First-principles data

crystal; symmetry; case; theory; remark; valence band maximum below the vacuum level [eV]
Ta₂Se₃; P2₁/m, monoclinic; (110) face, 5.9 Å film; LDA; -; 4.65
WTiO₄; P2₁2₁2, orthorhombic; (100) face, 9.3 Å film; HSEsol; -; 6.10
CsRbLa2O4; P-6m2; (11-20) surface, 7.4 Å film; r2SCAN+D4; -; 2.90
MgCd₂Cl₆; C2/m, monoclinic; two-dimensional (2D) nanosheet, 1 layer; LDA; -; 8.11
SrSnS₂; P2₁/m, monoclinic; (010) face, 4.1 Å film; PBEsol+D3(BJ); -; 4.20
PbSnSSe; P2₁/m, monoclinic; (010) face, 8.4 Å film; TM; -; 4.74
K2NiF4-type Ca₂SiO₄; -; (100) face, 7.1 Å film; r2SCAN; -; 4.20
Ba2MgB2S6; C2/m; (100) surface, 9.9 Å film; LDA; -; 4.42
BaPb₂F₅I; P4/nmm, tetragonal; (100) face, 12.0 Å film; HSE06; -; 6.98
Bi₂Sb₄SeTe₈; C2/m, monoclinic; two-dimensional (2D) nanosheet, 1 layer; rVV10; -; 5.24
Mg₂MnSe₃; Imm2, orthorhombic; (100) face, 6.3 Å film; HSE12; not the ground state; 6.34
AsSBr; P21/m; sheet, 2 layers; HISS; -; 6.99
Ca₂SCl₂; R3̄m, rhombohedral; two-dimensional (2D) nanosheet, 1 layer; r2SCAN+D3(BJ); -; 7.39
Ba₂OsH₆; Fm3̄m, cubic; (111) face, 9.2 Å film; PBEsol; -; 2.68
InGaTe2; P-3m1; sheet, 3 layers; r2SCAN+D3(BJ); doubtful; 5.12
SiGeO4; Cmmm; (010) surface, 6.1 Å film; HSE06@PBE; -; 9.33
dreyerite (BiVO₄); -; (100) face, 7.3 Å film; r2SCAN+D3(BJ)-ATM; -; 7.67
KMnVF₆; P312, trigonal; (112̄0) face, 5.5 Å film; WC; -; 3.88
Pb3CdSSe3; Imm2; sheet, 2 layers; optB88-vdW; doubtful; 4.69
Cs₂HfCl₄Br₂; C2/m, monoclinic; (100) face, 12.7 Å film; HSE06; -; 6.94
Pb₄SnS₅; R3̄m, rhombohedral; (112̄0) face, 8.3 Å film; PBEsol; -; 4.41
BaSiTe₃; P1̄, triclinic; (001) face, 7.9 Å film; HSE06; -; 5.57
In₃Al₂P₄Sb; R3m, rhombohedral; (112̄0) face, 8.3 Å film; LDA; -; 5.32
TlOCl; Pmmn, orthorhombic; two-dimensional (2D) nanosheet, 1 layer; rVV10; -; 7.66